At the r2SCAN+rVV10 level, Na2LiSbCl6 (R3) shows a ΔHf of -1.69 eV atom⁻¹. According to DFT-r2SCAN, Mg8In2Sb (C2/m) has a ΔHf of -0.11 eV atom⁻¹. According to r2SCAN+rVV10, KIBr (I4/mmm) has a ΔHf of -1.29 eV atom⁻¹. According to r2SCAN+rVV10, FrCdP (P4/nmm) has a ΔHf of -0.45 eV atom⁻¹. According to DFT-r2SCAN, MgScHf2N4 (Imma) has a ΔHf of -1.89 eV atom⁻¹. At the DFT-r2SCAN level, SrZrF6 (R-3m) shows a ΔHf of -4.07 eV atom⁻¹. At the r2SCAN+U level, Sr3Mn2UO9 (P-3m1) shows a ΔHf of -2.91 eV atom⁻¹. At the DFT-r2SCAN level, Pd6SnTeS (I4mm) shows a ΔHf of -0.42 eV atom⁻¹. According to DFT-r2SCAN, Y2Ni (Cmc21) has a ΔHf of -0.22 eV atom⁻¹. At the DFT-r2SCAN level, Pt2Ag6Au (C2/m) shows a ΔHf of -0.03 eV atom⁻¹. At the DFT-r2SCAN level, Cr2Ni9Ge (P4/mmm) shows a ΔHf of -0.06 eV atom⁻¹. At the DFT-r2SCAN level, Ba4MgSbO8 (Cmmm) shows a ΔHf of -2.59 eV atom⁻¹.